{"compound": "the reaction BHOH* → BOH* + H* on Mo(321)", "method": "rev-vdW-DF2", "B-H distance in the transition state (breaking bond) [Å]": 1.75, "magnitude of the transition state's imaginary frequency (rigid slab) [cm-1]": 567, "net Bader charge on the adsorbate in the transition state [e]": -0.85, "zero-point correction to the forward barrier [eV]": -0.09}